Simulation summary

Crystal & Symmetry & Method & Interband ε2 (3 eV) & Interband ε2 (5 eV) \\
\hline
As$_2$AuSn & C2/m, monoclinic & r²SCAN & 18 & 6.9 \\